Hg3SeTe2 [I-4m2] by r2SCAN → volume per atom 33.6 Å3/atom
tetragonal Ca5PdCu4 [P4/mmm] by r2SCAN → mass density 4.237 g cm⁻³, average nearest-neighbor distance 3.050 Å, unit-cell parameter a 3.541 Å, c 17.54 Å, average distance from the Cu site to its first coordination shell 3.190 Å
1T-SiTe2 [P-3m1], +3% uniaxial deformation along [11-20], cell otherwise fixed by BEEF-vdW → mean density of states in a window of roughly ±0.2 eV centred on EF 0.482 states/eV per atom, mean Fermi velocity ⟨vF⟩ 4.630 10⁵ m/s, strain energy Es 5.279 meV atom⁻¹, uniaxial stress (tension positive) 1.868 GPa
Pd7Li3 [C2/m] by OFR2 → calculated band gap Eg 0.00 eV
triclinic ordered CrSb0.25P1.75 [P1], at 5 gigapascals by PBEsol+DMFT → long-time d-shell moment in the paramagnet (maximum over sites) 0.223 Bohr magnetons, largest instantaneous d-shell moment m_inst 1.876 Bohr magnetons, mass enhancement factor 1.190
tetragonal MgCuSTe [P4/mmm] by HSE06 (remark: doubtful: it includes the strain energy of another functional's geometry) → formation enthalpy -0.59 eV/atom
triclinic C4H12F4O2Se2Sn2 [P-1], at 0.5 gigapascals by PET-OMat-S+D3(BJ) (machine-learned potential) → softest optical mode frequency at q = 0 (negative if unstable) 54.16 1/cm
orthorhombic ordered Mg0.25Hg0.25Zn0.5Te [Amm2] by r2SCAN → electron effective mass 0.08 m_e